r2SCAN meta-GGA gives the (310) surface of Li3Mn3Sn2 [Cmmm] a surface energy of 0.88 J/m².
r2SCAN meta-GGA predicts that the (01-18) surface of Ti3Mo4C7 [R-3m] has a surface energy of 2.79 J/m².
r2SCAN meta-GGA predicts that CsZn2P2 (001) [I4/mmm, No. 139] has a surface energy of 0.31 J/m².
r2SCAN+rVV10 predicts that cesium lead trifluoride (101) [P4mm, No. 99] has a surface energy of 0.20 J/m².
r2SCAN meta-GGA predicts that K4ZnOS2 (11-2) [P2_1/c, No. 14] has a surface energy of 0.27 J/m².
r2SCAN meta-GGA gives the (105) surface of ZnGe3As2 [I-4m2] a surface energy of 0.84 J/m².
r2SCAN meta-GGA predicts that the (110) surface of CoN [F-43m] has a surface energy of 1.50 J/m².
r2SCAN meta-GGA predicts that RbAg2Au3 (221) [Cmmm, No. 65] has a surface energy of 0.65 J/m².
r2SCAN meta-GGA predicts that full-Heusler Co2FeSi (210) has a surface energy of 2.68 J/m².
r2SCAN meta-GGA predicts that Sc2Ni2GeTe (112) [I-42d, No. 122] (treated as non-magnetic) (remark: may be polar) has a surface energy of 1.52 J/m².
r2SCAN+rVV10 gives ordered K0.5Na0.5AlSb4 (10-1) [P2_1/m, No. 11] (remark: perhaps lowered by a distortion) a surface energy of 0.56 J/m².
r2SCAN meta-GGA predicts that MgAl3 (20-21) [P3m1, No. 156] has a surface energy of 0.85 J/m².
r2SCAN meta-GGA predicts that ScOs2Ga (210) [Fm-3m, No. 225] has a surface energy of 1.65 J/m².
r2SCAN meta-GGA gives scandium niobate (130) [I4_1/a, No. 88] a surface energy of 1.24 J/m².
r2SCAN meta-GGA predicts that the (01-12) surface plane of nitratine (sodium nitrate) has a surface energy of 0.30 J/m².
r2SCAN meta-GGA gives Ca6ZrO8 (311) [Fm-3m, No. 225] a surface energy of 1.42 J/m².
r2SCAN meta-GGA gives Sc2InP (10-12) [P6_3/mmc, No. 194] a surface energy of 1.11 J/m².
r2SCAN meta-GGA gives the (010) surface of BaGa2Si4 [Cmc21] a surface energy of 0.96 J/m².
r2SCAN+rVV10 gives Cu5GaTe4 (114) [I-42m, No. 121] (remark: perhaps lowered by a distortion) a surface energy of 0.24 J/m².
r2SCAN meta-GGA gives Hf5BN4 (310) [I4/m, No. 87] a surface energy of 1.72 J/m².
r2SCAN meta-GGA gives the (10-1) surface of FeNiSi2 [P21] a surface energy of 1.80 J/m².
r2SCAN meta-GGA gives D022 tantalum trialuminide (001) [I4/mmm, No. 139] a surface energy of 2.22 J/m².
r2SCAN meta-GGA gives the (001) surface of Hf4InGaC2 [Pmma] a surface energy of 1.95 J/m².
r2SCAN+rVV10 gives the (311) surface of Sc2TcNi [Fm-3m] (no spin) a surface energy of 1.94 J/m².
r2SCAN meta-GGA predicts that the (102) surface of Y2IrAlH12 [I-42d] has a surface energy of 0.53 J/m².
r2SCAN+rVV10 gives CsKSb (10-11) [R-3m, No. 166] a surface energy of 0.25 J/m².
DFT (PBEsol) gives the (001) surface of W2Mo5Tc4RuAl2 [P4/mmm] a surface energy of 2.43 J/m².
DFT (PBEsol) predicts that Sb2O(SO4)2 (201) [C2, No. 5] has a surface energy of 0.20 J/m².
DFT (PBEsol) predicts that the (150) surface of YSc2P2S [Immm] has a surface energy of 1.02 J/m².
r2SCAN meta-GGA predicts that LiLa2Mg16 (11-20) [R3m, No. 160] has a surface energy of 0.86 J/m².
r2SCAN meta-GGA gives LaAg8Al4 (111) [I4/mmm, No. 139] a surface energy of 1.11 J/m².
r2SCAN meta-GGA predicts that the (110) surface of LaSeS [P4bm] has a surface energy of 0.54 J/m².